First-principles data

With RPA on r2SCAN's orbitals, we obtain for Li interstitial in a-TeO2 (charge state q = +1, arithmetic mean over cells) (remark: not checked against measurements; a learned potential made the glass; from 1 of 2 cells) a correction to the r2SCAN barrier for migrating 10 Å from the lowest-energy site of 0.06 eV. With LAK on r2SCAN geometries, we obtain for an O atom (bonded to 2 In and 2 Ga; to 1 In and 2 Ga without the defect; 3.78 Å from the defect) at an O vacancy with one H 3.5 Å away (charge -1; as H on metal; the missing O was bonded to 1 Ga and 3 Zn; the metals nearest to the vacant site are Zn at 1.5 Å, Ga at 1.7 Å, Zn at 2.0 Å, In at 3.3 Å and Ga at 3.5 Å) in a-InGaZnO (In:Ga:Zn = 3:2:1) (remark: such values missed their lab check; a learned potential made the glass; metals trap two of the electrons, and in HSE06 such forms are almost never as stable as charge +1) a C_Q (e²qQ/h) of ¹⁷O of 3.15 MHz. Calculations on one additional W atom in normal-density a-SiO2 (bond-switching model) (charge state q = +1, arithmetic mean over cells) with DD-PBE0 on r2SCAN geometries (remark: not checked against measurements; the glass is a bond-switching model; a lower path may be missing; an electronic state is unsure) yield a barrier for 10 Å migration out of its deepest site of 2.35 eV. With r²SCAN, we obtain for Ge (Fd-3m) with Zn on 1.56% of the Ge sites (6.8×10²⁰ cm⁻³) (periodic array of neutral dopants, at the undoped r2SCAN lattice, no spin-orbit coupling, conduction band edge taken at L) (remark: not checked against measurements) a relative band velocity at EF (doped/undoped, with the dopant-array band-folding correction) of 0.99, a Fermi-surface spectral weight of the unfolded band of 74 %, a contribution of zinc orbitals to the band on the Fermi surface (FS) of 5.9 % and a projection of the pristine host band onto the atom the dopant replaces, at the Fermi surface of 1.6 %. Calculations on the silicon–beryllium complex (SiGa–BeGa) in zinc blende GaAs (defect charge 0, Cs point symmetry) with RPBE at r2SCAN's lattice yield a Be–As separation averaged over 4 neighbours of the defect's beryllium atom (64-site supercell, single-k-point sampling) of 2.274 Å and a Si–As separation averaged over 4 neighbours of the defect's silicon atom (64-site supercell, single-k-point sampling) of 2.401 Å. With LDA, we obtain for a CuInP2S6-type monolayer of AgBiP2S6 (relaxed from a polar start, dipole pointing up) (remark: not checked against measurements) a valence band edge referenced to the upper vacuum level of -6.159 eV and an energy of the conduction band bottom with the top-side vacuum level set to zero of -4.177 eV. With HSE, we obtain for interstitial H near the interface of orthorhombic Hf0.5Zr0.5O2(100) on amorphous SiO2 (1.8 Å into the amorphous SiO2 from interface 1, bonded to 1 O at charge +1, bonded to 1 Si at charge -1) (remark: one site in one model; shallow levels aren't counted) a preferred charge state with EF at the top of the valence band of orthorhombic Hf0.5Zr0.5O2 of 1 e and a lowest-energy charge state with the Fermi level at the conduction-band minimum of orthorhombic Hf0.5Zr0.5O2 of -1 e. With r2SCAN molecular dynamics, we obtain for the recoil ejection of GeHSiCl3 from the surface of (100)-oriented Si0.5Ge0.5 (2×1 reconstruction, starting termination of one H per dimer atom, subsequent HCl uptake of 3.3 nm⁻²) (GeHSiCl3 launched outward along the surface normal as a whole with 9.963 eV, one trajectory, 1 Ge-Ge and 1 Ge-Si bonds to the substrate, Ge 3.46 Å under the highest atom, 1.22 nm² surface cell, 0 K) a maximum magnitude of the restoring force acting on the outgoing GeHSiCl3 of 3.14 eV/Å, a GeHSiCl3 rise at max. force of 1.16 Å, an ejection angle from the surface normal as the GeHCl3Si clears the surface of 4 deg, a lateral KE of the ejected GeHCl3Si as it comes clear of 0.01 eV, a rovibrational kinetic energy of GeHCl3Si as it clears the surface of 0.16 eV and a total kinetic energy of the slab atoms at the moment the GeHCl3Si comes clear of 0.69 eV. With harmonic transition-state theory on r2SCAN+rVV10//rev-vdW-DF2, we obtain for AlH(CH3)2* → AlH(CH3)* + CH3* on RuAl(100) with Al termination and a CO precoverage of 11.2 per nm² (slab area 1.07 × 10⁻¹⁴ cm² per cell) (remark: the same calculation in rev-vdW-DF2 missed its lab check on clean surfaces' barriers; the layer rearranges into a higher form than its reference, and a lower one may exist; an adsorbed state may be short-lived; the barrier may be too low, as DFT didn't follow the whole path) a log10 of the reverse reaction rate per site in s⁻¹ at unit coverages and 300 °C of 4.7. Calculations on vanadium at the aluminum position in alpha-Al2O3 (charge +1, spin 1/2, about C1 symmetry, nucleus: Al with 6 O at 1.83 to 2.00 Å, 2.83 Å from the atom with the most spin) with PBEsol on HSE06 geometries yield a ∫(ρ↑ − ρ↓) dV over the atom's Voronoi cell of 0.004 electrons. With transition-state theory on RPBE with r2SCAN+rVV10's prefactor, we obtain for a single Mn adatom at a type-A step edge (square microfacet) of Al(111) (remark: the same calculation in r2SCAN+rVV10 missed its lab check on barriers; the adatom is metastable, as it's lower once it enters or rearranges the surface) a step-down hop rate per path at 25 °C of 76000 s⁻¹, a step-down hop rate per path at 100 °C of 2.5e+06 s⁻¹, a step-down hop rate per path at 250 °C of 1.3e+08 s⁻¹ and a step-down hop rate per path at 400 °C of 1.2e+09 s⁻¹. With r2SCAN-D4/SMD//B3LYP-D4 with 12 explicit outer waters, we obtain for the aqueous-phase ligand exchange [Fe(C2O4)(H2O)4] + C2O4²⁻ → [Fe(C2O4)2(H2O)2]²⁻ + 2 H2O (ligand, in any protonation state: oxalate) (remark: the same calculation in ωB97M-V/SMD missed its lab check; the method's mean absolute error on like measurements is 2.9 log units) a log K for binding at 25 °C of 4.3. With r2SCAN with HSE06 band edges, we obtain for bismuth at the niobium position (BiNb) in ζ-Nb2O5 (at the chemical-potential limit giving the lowest formation energy, Δμ(Bi) = -2.06 eV, Δμ(Nb) = -7.36 eV (elemental references)) (remark: not checked against measurements) a defect formation energy ΔHD,q (q = 0, EF = EV) of 2.38 eV, a defect formation energy ΔHD,q (q = -1, EF = EV) of 4.89 eV, a defect formation energy ΔHD,q (q = -2, EF = EV) of 7.06 eV and a formation energy ΔEf with the Fermi level at the center of the bandgap of 2.38 eV. With HISS, we obtain for Sn on Zr's site in monoclinic ZrO2 [P21/c] (net spin 1 μB at charge -1 and 0 μB at charge -2) (remark: one charge is never the lowest (negative U); such values missed their lab check) a Franck–Condon shift dFC in charge state -1, from the geometry of charge state -2 of 1.26 eV, a Huang–Rhys factor on the q = -1 potential energy surface, starting from the q = -2 structure of 25, a ħΩ (charge -1, -1/-2 configuration coordinate) of 45 meV, a Franck–Condon shift dFC in charge state -2, from the geometry of charge state -1 of 1.16 eV, a Huang–Rhys factor on the q = -2 potential energy surface, starting from the q = -1 structure of 24 and a ħΩ (charge -2, -1/-2 configuration coordinate) of 43 meV. With HSE, we obtain for O on N's site next to a vacancy of B in BN [F-43m] (charge +1, spin 3/2, about C3v symmetry, nucleus: B with 4 N at 1.53 to 1.57 Å, 1.53 Å from the atom with the most spin, mean of 6 alike) (remark: a state with opposed spins is lower; not HSE06's ground state) a CQ(¹¹B) of 0.25 MHz, an asymmetry of the EFG tensor of 0.56, a ∫(ρ↑ − ρ↓) dV over the atom's Voronoi cell of -0.006 electrons, a s-orbital spin population in the atom's PAW sphere of -0.005 electrons and a p contribution to the site's PAW-sphere spin magnetisation of -0.014 electrons. Calculations on the first transition state for hydrolysis of the Ge-Si bond of the SiGe cluster model Ge(SiH3)(OH)2-SiH3 in aqueous solution (2 further explicit waters, in pure water, direct path with no adduct; at this point: Ge-O forms and Ge-Si breaks) with B3LYP-D4/C-PCM yield a Ge-Si bond distance (bond to the leaving group) of 3.397 Å, an imaginary frequency (absolute value) of 82 cm^-1, an incipient Ge–O bond length of 1.906 Å and an attack angle relative to the bond to the leaving group of 88 deg. With DD-PBE0, we obtain for an O vacancy in amorphous In-Ga-Sn oxide (In:Ga:Sn = 1:1:1) (remark: a learned potential made the glass; not checked against measurements; some of its traps are shallow in r2SCAN, and may ionise in a larger cell) a transition energy E(+2/0), standard deviation over sites of 0.47 eV, a standard deviation of the (+2/0) charge transition level over sites, after any downhill hop in each charge state of 0.45 eV and a SD over sites of the +2/0 charge transition level, without a site change between charge states of 0.35 eV. Calculations on the aqueous InCl2(H2O)-NHIn(OH)2(H2O) + HF + H3O⁺ reaction (In–N cleavage, InN cluster model) (extra explicit H2O: 3, etchant: 1 mol/L, preassociated, pathway: metal binds incoming ligand first) with ωB97M-V/C-PCM//B3LYP-D4 (remark: this method missed its lab check; the change with temperature is unreliable; the metal has fewer neighbors than in many solids, so may react far more easily than its film; the metal may hold too few waters; ωB97M-V's barriers on metals are below measured ones; forms with a further bridge, which can be much lower, were left out) yield a log10 of the Eyring rate constant per bond (s⁻¹) at 80 °C and 1 M preassociated etchant of 3.3. Calculations on the etch step (*N)(*O)2Si(NH2) + HF(g) → (*O)2SiF(NH2) + *NH (HF breaking the Si-N back bond, with a neighbouring group of the surface as the proton's relay) on amorphous Si2N2O with 1.7 NH2, 3.4 OH and 3.4 NH per nm² (at the Si that starts bonded to O at 1.63, O at 1.64, N at 1.71 and N at 1.72 Å, whose 1.72 Å bond breaks, 1.18 nm² cell) with rev-vdW-DF2//r2SCAN+rVV10 (remark: not checked against measurements; one patch of a glass that a learned potential made; one site of one small amorphous model; the surface is metastable, as it has a lower form) yield a binding energy of the reactant to the surface (negative if bound) of -0.94 eV and a net energy change from non-interacting reactants to product at the preferred site among those tested of -0.53 eV. Calculations on the reaction C2H5* → C2H5(g) (desorption of a radical) at a surface Ga atom on otherwise clean GaSb(110) (a neighbouring Sb bears nothing, 1.58 nm² cell) with rev-vdW-DF2//r2SCAN+rVV10 (remark: not checked against measurements) yield a ΔE_des of 1.47 eV. With LAK on r2SCAN geometries, we obtain for an O atom (bonded to 2 In and 2 Zn; 2.86 Å from the defect) at an O vacancy holding one H (charge +1; as H on metal; the missing O was bonded to 1 In and 2 Zn; nearest metals Zn at 1.8 Å, Zn at 1.9 Å, In at 2.0 Å, In at 3.2 Å and In at 3.7 Å) in amorphous In-Zn oxide (In:Zn = 5:1) (remark: such values missed their lab check; a learned potential made the glass) a C_Q (e²qQ/h) of ¹⁷O of 2.61 MHz. Calculations on the gas-phase dissociative ionization e⁻ + NbF5(OMe2) → NbF5⁺ + Me2O + 2 e⁻ with B2GP-PLYP-D3(BJ)//ωB97X-D3(BJ) (remark: not checked against measurements) yield an Eth (thermochemical, 0 K) of 14.29 eV. Calculations on the reaction Ti(C6H6)2(g) → TiC(s) + 8 C(s) + 3 CH4(g) with RPBE//rev-vdW-DF2 (remark: this method missed its lab check, putting depositions too far uphill) yield a ZPE-uncorrected reaction energy (electronic energies only) of -4.52 eV, a free energy change of the reaction at 200 °C, 1 bar of each gas of -5.66 eV, a free energy change of the reaction at 300 °C, 1 bar of each gas of -5.88 eV and a free energy change of the reaction at 400 °C, 1 bar of each gas of -6.07 eV. With r²SCAN, we obtain for the Al2O3/4H-SiC(0001) interface with one nearby C atom replaced by Si (5.8 Å into the 4H-SiC from interface 2, the C face, (000-1), of 4H-SiC against Al2O3, at a site bonded to 4 Si, Fermi level at the VBM of 4H-SiC, against Si and graphite) (remark: one site in one model; not checked against measurements) a formation energy (q = +2) of 4.24 eV, a formation energy (q = +1) of 3.94 eV and a formation energy (q = 0) of 4.05 eV. With GGA-PBEsol, we obtain for the band of the bend of OH bonded to Si (mixed with the Si-O stretch of OH bonded to Si; motion of the slab's own bonds; the lower in wavenumber of 2 such; one mode per cell) at the reacting site after the step O-H* + Si(nPr)(OMe)3 → O-Si(OMe)3* + C3H8 on amorphous SiO2 surface carrying 4.1 × 10¹⁴ OH/cm² (computational cell 1.5 nm² in area) (remark: such values missed their lab check in r2SCAN+rVV10; one small patch, and a learned potential made the glass; the product may have lower forms) a harmonic vibrational frequency of 1071 cm^-1. With DD-PBE0 on HSE06 geometries, we obtain for the hydrogen–scandium complex (H_i–Sc_Mg) in rock salt MgO (charge +1, spin 1/2, about C3v symmetry, nucleus: Mg with 6 O at 2.06 to 2.14 Å, 3.62 Å from the atom with the most spin, mean of 6 alike) (remark: this charge is never the stable one) a ²⁵Mg quadrupolar coupling constant CQ of -1.92 MHz and a ∫(ρ↑ − ρ↓) dV over the atom's Voronoi cell of 0.002 electrons. Calculations on the aqueous cleavage of the Si-Si bond of SiH2(SiH3)-SiH3 (a cluster model of silicon) by HF with acetic acid (3 further explicit waters, etchant at 1 mol/L, its parts already together, associative path) with ωB97M-V/C-PCM//B3LYP-D4 (remark: this method missed its lab check) yield a G(reactant complex) − G(separated reactants) at 25 °C of 37.3 kJ/mol. With r2SCAN+rVV10//rev-vdW-DF2, we obtain for SiH3CH3 adsorbed on Si-terminated IrSi(011) (axes b < a < c) precovered with 4.4 PF3 per nm² (slab area 1.57 × 10⁻¹⁴ cm² per cell) (remark: the same calculation in rev-vdW-DF2 missed its lab check on clean surfaces; it may split as it lands) a shift in adsorption energy vs. the clean surface (positive if weaker) of 0.19 eV. Calculations on the reaction Al(C2H5)2(Cp)* → Al(C2H5)(Cp)* + C2H5* on Al-terminated NiAl(100) with harmonic transition-state theory on rev-vdW-DF2 (remark: this method missed its lab check on barriers) yield a reactive sticking coefficient at 300 °C (log10) of 0.0. Calculations on V_O near the HfSiO4/Si(001) interface (0.4 Å into the amorphous HfSiO4 from interface 1, the upper (001) face of Si against HfSiO4, total charge 0, reaction: the O vacancy + H2 → 2 H on its cations) with HSE (remark: one path at one site in one model; not checked against measurements) yield an energy change from the isolated neutral site and gaseous H2 to the initial state of 0.51 eV, a ΔETS vs. neutral site + H2(g) of 1.39 eV and a formation energy of the final state from the neutral site and gas-phase H2 of 0.35 eV. Calculations on the amorphous phase of Ti60Si15N25 (prepared by the melt-quenching technique) with GGA-PBEsol (remark: a learned potential made the glass) yield a typical nearest-neighbour Si–Si separation of 2.66 Å, a typical distance from Si to its nearest N neighbor of 3.23 Å, a typical distance from Si to its nearest Ti neighbor of 2.52 Å, a typical nearest-neighbour N–N separation of 2.74 Å, a typical distance from N to its nearest Ti neighbor of 1.99 Å and a typical nearest-neighbour Ti–Ti separation of 2.71 Å. Calculations on an In atom (neighbours O at 2.11, 2.12, 2.14 and 2.18 Å; H at 1.98 Å; nearest metal Ga at 3.18 Å; 1.98 Å from the defect) at an O vacancy holding one H (charge 0; as H on metal; the missing O was bonded to 1 In, 1 Ga and 1 Zn; nearest metals Zn at 1.7 Å, Ga at 2.0 Å, In at 2.6 Å, Ga at 3.1 Å and Ga at 3.3 Å) in a-InGaZnO (In:Ga:Zn = 1:2:1) with r²SCAN (remark: not checked against measurements; a learned potential made the glass; it may ionize in a larger cell; this method's Ga and In couplings were 30 to 70% too small in two measured radicals; the isotropic part lacks core polarization; this form is never the stable one in HSE06) yield an isotropic part of the ¹¹⁵In hyperfine tensor of 1145 MHz, a principal ¹¹⁵In hyperfine coupling constant of least magnitude of 1121 MHz, an A_mid(¹¹⁵In) (hyperfine principal value of intermediate magnitude) of 1124 MHz and a largest-magnitude eigenvalue of the In-115 hyperfine matrix of 1191 MHz.